Computed values

PBEsol predicts that perovskite SrTiO3:Ce (1 Ce_Ti per 4 f.u.) (stress-free, space group P1, pseudocubic axes a ≤ b ≤ c) (remark: not checked against measurements; the cell is polar, so this may be a frozen ferroelectric's response; omits the quantum motion that keeps real SrTiO3 non-polar; includes local shifts around the defects) has an ionic polarization from formal charges of 25.0 μC/cm².
HSE06 on r²SCAN+rVV10 geometries predicts that the 180° domain wall on (100) in polar orthorhombic (Pca21) HfO2 (with the tetragonal pattern kept and the polar layers in register) (remark: not checked against measurements) has a computed band gap (of a single domain, on the supercell's k-mesh) of 6.1 eV, a computed band gap (with the walls, on the supercell's k-mesh) of 6.0 eV, a valence band edge relative to a single domain's of 0.06 eV and a conduction band edge relative to a single domain's of -0.07 eV.
r²SCAN on r²SCAN+rVV10 geometries predicts that one Xe atom in methylated silica glass (SiCOH) with three Si atoms for every two methyl groups (simulation cell Si27C18O45H54) (lowest-energy solute site in one amorphous cell, centred 2.63 Å from the nearest atom of the solute-free host, minimum solute–host separation r(Xe–H) = 2.97 Å) (remark: not checked against measurements; the glass is a bond-switching model) has a solution energy (from the free gas, negative if bound) of 0.25 eV.
rev-vdW-DF2 predicts that CH3N on the Mo/Si-terminated (110) surface of tetragonal MoSi2 has a shortest bond from adsorbate N to surface Si of 1.84 Å, a shortest bond from adsorbate N to surface Mo of 2.50 Å, a C-H bond length within the adsorbate of 1.10 Å and a C-N bond length within the adsorbate of 1.47 Å.
scalar-relativistic r²SCAN gives an isolated pair of neutral V and Cs atoms (lowest electronic state found, spin-unrestricted) a net number of unpaired spins (2.2 Å apart) of 6, a net number of unpaired spins (2.4 Å apart) of 6, a net number of unpaired spins (2.6 Å apart) of 6 and a net number of unpaired spins (2.8 Å apart) of 6.
a collision-limit estimate on ωB97M-V//PBE0-D3(BJ) gives the gas-phase reaction ZnH(OSiMe3) → ZnH + OSiMe3 (remark: not checked against measurements; unsure, as CCSD(T) disagrees) a log10 of an upper bound on the high-pressure rate constant in s⁻¹ (200 °C) of -31.5, a log10 of an upper bound on the high-pressure rate constant in s⁻¹ (300 °C) of -22.9 and a log10 of an upper bound on the high-pressure rate constant in s⁻¹ (400 °C) of -16.9.
rev-vdW-DF2 predicts that Si in place of one Ru atom 2.2 Å below the Ru/Si-terminated CsCl-type RuSi(110) surface (remark: metastable, as a structure with a displaced host atom lies lower) has a height of Si above the clean surface's top atoms of -2.00 Å, a displacement of Si from the lattice site of 0.27 Å, a distance from Si to the nearest Ru of 2.42 Å, a distance from Si to the nearest Si of 2.56 Å, a Bader charge of Si of 0.42 e and a largest displacement of a host atom of 0.50 Å.
r²SCAN + transition-state theory with r²SCAN vibrations predicts that Al2Ti [Cmmm] (0.2 at.% excess Al, with the a axis shorter than b) (remark: this method missed its lab check on diffusion in compounds; may not be converged with the cell's size; uses lower magnetic states in which it wasn't relaxed; a lower path may exist) has a Arrhenius activation energy at 300 °C of the net-transport (not tracer) diffusivity of Al (along b) of 3.02 eV, a log10 of the net-transport (not tracer) diffusivity of Al in cm²/s at 100 °C (along b) of -45.2, a log10 of the net-transport (not tracer) diffusivity of Al in cm²/s at 300 °C (along b) of -31.0, a log10 of the net-transport (not tracer) diffusivity of Al in cm²/s at 400 °C (along b) of -27.0, a prefactor of the net-transport (not tracer) diffusivity of Al (along b) of 4e-05 cm²/s and an activation volume of the net-transport (not tracer) diffusivity of Al (along b) of 0.91 atomic volumes.